Simulation summary

gaseous MgCp(tBu), name: (tert-butyl)(cyclopentadienyl)magnesium by ωB97M-V//ωB97X-D3(BJ) (remark: the ion is at best metastable) => Mg 3s share of the extra electron's orbital in the relaxed anion 46 %, C 2p share of the extra electron's orbital in the relaxed anion 10 %, C 2s share of the extra electron's orbital in the relaxed anion 5 %, share of the extra electron's orbital in the relaxed anion that lies outside the free atoms' occupied shells 38 %, root-mean-square radius of the extra electron's orbital in the relaxed anion 3.1 Å
a-InGaZnO (In:Ga:Zn = 2:1:3), O atom (neighbours Ga at 1.84 Å (which has 4 O), Zn at 2.00 Å (4 O), In at 2.14 Å (6 O), In at 2.36 Å (6 O)), non-defective cell, melt-quench realization 5, spectrum broadened by 1 eV, photon energies calibrated using the experimental ZnO peak by r2SCAN with a full core hole (remark: such values missed their lab check; a learned potential made the glass) => onset of the O K-edge absorption (where the cross-section reaches 0.25 Mb) 532.29 eV, centroid of the O K-edge absorption (over 528 to 548 eV) 538.40 eV, peak energy of the O K-edge absorption (1st of 3 peaks) 534.2 eV, peak energy of the O K-edge absorption (2nd of 3 peaks) 537.9 eV, peak energy of the O K-edge absorption (3rd of 3 peaks) 540.9 eV
CH3CH(CH3)OH* → CH3CH(CH3)O* + H* on Ir(111) with 1.9 hfac ligands per nm² preadsorbed, 1.61 nm² cell, hfac: hexafluoroacetylacetonate by harmonic transition-state theory on r2SCAN+rVV10//rev-vdW-DF2 (remark: the same calculation in rev-vdW-DF2 missed its lab check on clean surfaces' barriers; any barrier to entering the layer is left out; may be too fast, as any rise to the separated fragments isn't counted) => log10 of the reaction probability per collision from the gas (300 °C, if the layer doesn't block it) -0.6
a-Si3N4 surface model with NH2 and NH terminations (areal densities of 4.3 and 4.3 nm⁻², respectively), band of the symmetric N-H stretch of NH2 bonded to Si (2 modes per cell) at the reacting site before the step N-H* + SiMe3(NMe2) → N-SiMe3* + HNMe2, computational cell 1.2 nm² in area by r2SCAN+rVV10 (remark: not checked against measurements; one small patch, and a learned potential made the glass) => infrared intensity (per cell, field normal to the surface) 5.0 km/mol
HfBr2_ad + H_ad → HfBr_ad + HBr_ad on HfSi(210) (Si-terminated, b < c < a) by harmonic transition-state theory on r2SCAN+rVV10//rev-vdW-DF2 (remark: the same calculation in rev-vdW-DF2 missed its lab check on barriers; the saddle is mainly another motion than the bond's breaking) => log10 of the forward rate constant in s⁻¹ (200 °C, per site at unit coverages) -16.8, log10 of the forward rate constant in s⁻¹ (300 °C, per site at unit coverages) -11.4, log10 of the forward rate constant in s⁻¹ (400 °C, per site at unit coverages) -7.6, log10 of the backward rate constant in s⁻¹ (300 °C, per site at unit coverages) 11.7
Sr/Sn co-substituted wurtzite GaN with cation-site fractions of 12.5% Sr and 12.5% Sn, stress-free, one Ga36Sr6Sn6N48 SQS, homogeneous ferroelectric reversal along the path through the layered-hexagonal nonpolar reference by r2SCAN+rVV10 => volume per cation site (at the transition state) 25.01 Å³, c/a ratio (at the transition state) 1.389, calculated band gap (at the transition state) 0.65 eV
(101) surface of α-cristobalite SiO2 with 4.9 Q³ silanols per nm², reaction O-SnMe(NMe2)2* + NH3 → O-SnMe(NH2)(NMe2)* + HNMe2 (co-reactant's ligand exchange; following O-H* + SnMe(NMe2)3 → O-SnMe(NMe2)2* + HNMe2; the grafted Sn is bonded to one O of the surface), simulation box cross-sectional area: 1.63 nm2 by r2SCAN+rVV10 (remark: charges from the smooth valence density) => Bader charge of the reacting O atom at the transition state -1.52 e, Bader charge of the reacting Sn atom at the transition state 2.10 e
antipolar orthorhombic (Pbca) ZrO2 with K on 6.25% of the cation sites and compensating vacancies on 4.69% of the O sites, stress-free, one quasi-random Zr30K2O61 cell by r2SCAN+rVV10 => volume per cation site 34.11 Å³
monoclinic HfO2 (space group P21/c, monoclinic), Sc_Hf-La_Hf associate, charge -1, spin 1/2, about C1 symmetry, nucleus: Hf with 7 O at 2.05 to 2.22 Å, 3.05 Å from the atom with the most spin by PBEsol on HSE06 geometries (remark: this charge is never the stable one; the isotropic part lacks core polarization) => isotropic ¹⁷⁷Hf hyperfine coupling a -7.63 MHz, axial ¹⁷⁷Hf hyperfine coupling b (A∥ = a + 2b) -0.32 MHz
AlN(10-10) terminated by one OH per surface Al atom and one H per surface N atom, recoil ejection of Al from the surface, PKA: Al with 4 Al–N bonds to the surface, depth from topmost atom: 3.09 Å, direction: outward normal, cell: 0.93 nm², temperature: 0 K by HSE06 on r2SCAN geometries (remark: not checked against measurements) => frozen-atom removal energy (to take neutral Al far away with every atom frozen) 14.02 eV
phosphosilicate glass with one P to eight Si (modelled as Si32P4O74), reaction P-O + HBr → P-Br + H-O of one molecule with one P-O bond, mean over 3 typical bonds by PBE0-D3(BJ) on r2SCAN+rVV10 geometries (remark: the same calculation in r2SCAN+rVV10 missed its lab check on reaction energies; the glass is a bond-switching model) => reaction energy (from the free gas and the empty glass, negative if favourable) 0.97 eV
monoclinic ZrO2 (space group P21/c, monoclinic), F_i-Nb_Zr associate, charge +1, spin 1/2, about C1 symmetry, nucleus: Zr with 7 O at 2.05 to 2.28 Å, 3.03 Å from the atom with the most spin by HSE06 (remark: a lower, rearranged state exists; the isotropic part lacks core polarization) => axial ⁹¹Zr hyperfine coupling b (A∥ = a + 2b) 0.19 MHz
bare anatase TiO2(101), F atom (bonded to C, and to Ti of the surface; one of 2 alike) of intact adsorbed hexafluorobutadiene, coverage 0.86 per nm² by r2SCAN ΔSCF on r2SCAN+rVV10 geometries (remark: not checked against measurements; at best metastable, as a reacted form is lower) => core-level F 1s binding-energy shift (relative to F bonded to C in gaseous C4F6, F-C 1.35 Å) -0.40 eV, initial-state part of the F 1s shift (relative to F bonded to C in gaseous C4F6, F-C 1.35 Å) 1.15 eV, final-state (screening) part of the F 1s shift (relative to F bonded to C in gaseous C4F6, F-C 1.35 Å) -1.55 eV
trigonal Cu2Al3 (space group P-3m1, trigonal), free-standing (11-20) slab, 1.43 nm thick,, number of atomic layers N = 7 by RPBE on rescaled r2SCAN geometries => density of states at the Fermi level 0.287 states/(eV atom)
O-O-bond-conserving cleavage of the Si-N bond of SiH(OH)2-NHSiH3 by anionic HO2⁻ in water (cluster model of silicon nitride), microsolvated by 3 extra waters, 1 mol/L etchant, associative route by r2SCAN-D4/SMD//B3LYP-D4 (remark: this method missed its lab check; ωB97M-V's Si-N barriers are far below those from measured etch rates) => Gibbs energy barrier at 25 °C (largest rise from the reactants or any minimum reached first) 34.9 kJ/mol, log10 of the Eyring rate per bond in s⁻¹ (25 °C, 1 mol/L of etchant) 6.7
amorphous In-Ga-Zn oxide (In:Ga:Zn = 1:3:2), O vacancy holding one H (charge +1) by r2SCAN (remark: not checked against measurements; a learned potential made the glass; without the cell's charged background, about 0.2 eV higher per unit of positive charge; with the core hole its sign may differ; some sites include a lasting rearrangement of the glass) => initial-state O 1s binding-energy shift (averaged over the O within 4 Å of the defect, relative to the same atoms without it, mean over 24 sites) 0.12 eV, initial-state O 1s binding-energy shift (averaged over the O within 4 Å of the defect, relative to the same atoms without it, lowest of 24 sites) -0.18 eV, initial-state O 1s binding-energy shift (averaged over the O within 4 Å of the defect, relative to the same atoms without it, highest of 24 sites) 0.30 eV